First-principles data

DFT-HSE06 run on Ba2CaGaTe5 (Cmc21, No. 36) finished: calculated energy band gap = 0.6 eV
DFT-r2SCAN run on CrRh3Ir6 (P21/m, No. 11) finished: distance between the nearest chromium and iridium atoms = 2.64 Å, NN Ir–Ir separation = 2.64 Å, distance between the nearest rhodium and iridium atoms = 2.68 Å
r2SCAN shifted to the HSE06 gap run on CsAsBrF3 (P-1, No. 2) finished: direct absorption onset at α = 1 μm⁻¹ = 5.32 eV, calculated optical absorption onset relative to Eg = 0.03 eV, direct absorption onset at α = 10 μm⁻¹ = 5.38 eV, 589 nm absorption coefficient due to k-conserving transitions = 0.00 per μm, limiting efficiency of a 0.5-micrometre-thick solar cell based on the direct absorption spectrum = 0.0 %
r2SCAN+rVV10 run on Cs3Bi2Br6Cl3 (P-3m1, No. 164) finished: effective mass of holes in the a–b plane = 2.4 mₑ, effective hole mass along the crystallographic c axis = 0.60 mₑ
DFT-r2SCAN run on Nd2Te4O11 (C2/c, No. 15) finished: valence-band separation Ev1 − Ev2 = 0.15 eV
r2SCAN+rVV10 run on CaScSb (P4/nmm, No. 129) finished: average atomic basin volume of calcium from Bader analysis = 15.6 Å^3, average atomic basin volume of scandium from Bader analysis = 17.8 Å^3, average atomic basin volume of antimony from Bader analysis = 47.6 Å^3
r2SCAN+rVV10 run on barium ditelluride (BaTe2) (C2/c, No. 15) finished: elastic stiffness C44 = 18.9 GPa, elastic stiffness C55 = 6.1 GPa, elastic stiffness C66 = 13.0 GPa, elastic stiffness C15 = 1.7 GPa, elastic stiffness C25 = 4.1 GPa, elastic stiffness C35 = 1.3 GPa
r2SCAN+rVV10 run on PbN2S2 (P212121) finished: E_f = 0.2 eV per atom
r2SCAN+rVV10 run on CoGeOS (P21/m, No. 11) finished: band gap pressure coefficient = -48.7 meV/GPa, calculated volume deformation potential of the band gap aV = 1.05 eV, calculated logarithmic volume derivative of the minimum direct bandgap = 0.25 eV, relative change in magnetic moment per unit volumetric strain, (dM/M)/(dV/V) = 0.11, bulk modulus B = 21.6 GPa
DFT-r2SCAN run on BiAlO3 (Pmc21, No. 26) finished: unsigned quadrupole coupling constant (QCC) of Al = 4.61 MHz, maximum aluminum nuclear quadrupole resonance (NQR) frequency = 1.38 MHz
DFT-r2SCAN run on Ni3InAs (Pmmn) finished: orbital-resolved DOS at EF for Ni 3d (eV⁻¹ per Ni atom) = 0.56, orbital-resolved DOS at EF for In 5s (eV⁻¹ per In atom) = 0.071, orbital-resolved DOS at EF for In 5p (eV⁻¹ per In atom) = 0.21, orbital-resolved DOS at EF for As 4s (eV⁻¹ per As atom) = 0.049, orbital-resolved DOS at EF for As 4p (eV⁻¹ per As atom) = 0.32
DFT-r2SCAN run on Ti12PdAl3 (P4/mmm) finished: per-atom electron population of the occupied Ti(3d) states = 2.9, mean energy of the filled titanium 3d states measured from the Fermi level = -1.24 eV, per-atom electron population of the occupied Pd(4d) states = 9.2, mean energy of the filled palladium 4d states measured from the Fermi level = -3.63 eV, per-atom electron population of the occupied Al(3p) states = 2.7, mean energy of the filled aluminum 3p states measured from the Fermi level = -2.44 eV